1. Pt2S2Se4Zr (space group P3m1): rev-vdW-DF2 density of states within about 0.2 eV of the Fermi level 0.124 states/eV per atom